DFT results

PBEsol on r2SCAN+rVV10 geometries run on the 180° domain wall on (10-10) in wurtzite Al0.833Ca0.083Si0.083N, the zigzag inversion boundary IDB*, one random arrangement of 216 sites (remark: not checked against measurements) finished: domain-wall energy = 234 mJ/m², average Peierls-type barrier for one-step motion of a flat domain wall = 498 mJ/m²
transition-state theory on HSE06-D3(BJ)//r2SCAN+rVV10 run on Si(100)-(2×1), with one F on each dimer atom, etch step (*Si)SiF3 → *SiF + SiF2(g) (SiF2 leaving; once the site has reacted with 2 F2; Ge in place of one of the site's Si neighbours), 1.18 nm² cell (remark: r2SCAN+rVV10 missed its lab check on barriers; the products lie above the transition state) finished: log10(k [s⁻¹]) of the activated step at 25 °C = -25.3, log10(k [s⁻¹]) of the activated step at 250 °C = -8.8, log10(k [s⁻¹]) of the activated step at 600 °C = 0.0
PBEsol run on pseudomorphic Ti film on Ir(100) (remark: the same calculation in r2SCAN+rVV10 missed its lab check on wetting) finished: differential formation energy per atom of monolayer 1, unstrained bulk metal reference (wetting if negative) = -1.10 eV, incremental formation energy per atom of layer 2 vs. unstrained bulk metal = -0.04 eV, incremental formation energy per atom of layer 3 vs. unstrained bulk metal = 0.00 eV, Δγ for the first monolayer, bulk-metal reference = -2.40 J m-2, Eb per atom at 1 ML vs. free atoms (positive = bound) = 6.92 eV, energy per atom to bury the first monolayer beneath the top substrate layer = -0.82 eV
r2SCAN run on monoclinic P21/c phase of HfO2 with 6.25 cat.% Y, a compensating O-vacancy site fraction of 1.56% and an uncompensated one of 1.56%, zero pressure, one Hf30Y2O62 SQS (remark: not checked against measurements) finished: ΔE vs. Pca2_1 = -44.6 meV per formula unit
r2SCAN+rVV10 run on bare Mo(110) surface, inhibitor layer of 1-octanethiol (bound by OctSH → C8H17S* + ½ H2), slab cell with a surface area of 1.54 nm² (remark: this method missed its lab check on layers' densities and losses) finished: full-layer coverage, until sites run out or further molecules gain over 2.0 eV less than the first = 5.9 molecules per nm²
PBE0-D3(BJ)//ωB97X-D3(BJ) run on dissociative electron attachment to gas-phase ICN yielding CI⁻ + N, parent molecule: cyanogen iodide (remark: not checked against measurements) finished: thermodynamic threshold energy at 0 K = 6.42 eV
HSE06 on r2SCAN geometries run on excess Co atom dissolved in methylated organosilicate (SiCOH), one –CH3 per Si, charge q = -1, EF − E_VBM = Eg/2, mean of the per-cell minimum-energy sites (remark: not checked against measurements; the glass is a bond-switching model) finished: solution energy relative to a free Co atom = 1.23 eV
DD-r2SCAN run on GaN, vacancy–vacancy complex (V_N–V_Ga), total magnetic moment 1 μB for q = +3 and 2 μB for q = +2 (remark: the spin is unsure; may be a broken-symmetry spin state; such values missed their lab check) finished: reorganisation energy λ for q = +3, starting at the q = +2 equilibrium geometry = 0.65 eV, Huang–Rhys factor for lattice relaxation after the charge-state change +2 → +3, evaluated in charge state +3 = 17, effective mode energy in charge state +3, one-dimensional +3/+2 configuration coordinate = 33 meV, reorganisation energy λ for q = +2, starting at the q = +3 equilibrium geometry = 0.52 eV, Huang–Rhys factor for lattice relaxation after the charge-state change +3 → +2, evaluated in charge state +2 = 13, effective mode energy in charge state +2, one-dimensional +3/+2 configuration coordinate = 32 meV
r2SCAN run on amorphous oxide with a metal composition of In:Ga:Zn = 1:1:4, O atom (bonded to 4 Zn; 3.63 Å from the defect) at an O vacancy holding two H (charge 0; as two H on metals; the missing O was bonded to 4 Zn; nearest metals Zn at 1.9 Å, Zn at 2.0 Å, Zn at 2.1 Å, Zn at 2.1 Å and Zn at 3.7 Å) (remark: not checked against measurements; a learned potential made the glass; includes a lasting rearrangement of the glass; with the core hole its sign may differ) finished: initial-state O 1s core-level binding energy shift relative to the O average in the defect-free film = -0.12 eV, initial-state O 1s core-level binding energy shift relative to the same atom in the defect-free structure = -0.16 eV
r2SCAN run on InGaZnO4 (amorphous, low density, 4.75 g/cm³), O atom (bonded to 2 In and 1 Ga; 2.79 Å from the defect) at interstitial H (charge -1; as H on metal; nearest metals In at 1.8 Å, Ga at 3.0 Å, Ga at 3.0 Å, In at 3.0 Å and Zn at 3.1 Å) (remark: not checked against measurements; a learned potential made the glass; usually not the lowest form at this charge; without the cell's charged background, about 0.2 eV higher per unit of positive charge; with the core hole its sign may differ) finished: initial-state O 1s core-level binding energy shift relative to the O average in the defect-free film = -0.69 eV, initial-state O 1s core-level binding energy shift relative to the same atom in the defect-free structure = -0.38 eV
DD-RSH-CAM run on WO3 [P2_1/c], ruthenium dopant on a tungsten site (Ru_W) (remark: less sure for a partly filled d or f shell; a charge may not be stable; a lower state may be missing) finished: charge-state transition level (3-/4-) referenced to the VBM = 3.64 eV, charge-state transition level (3-/4-) under the CBM = 0.25 eV
scalar-relativistic LDA run on Mg–In pair (neutral atoms, isolated), lowest unrestricted SCF solution located (remark: unlike r2SCAN's) finished: twice the total spin projection (2S_z) at 1.8 Å = 1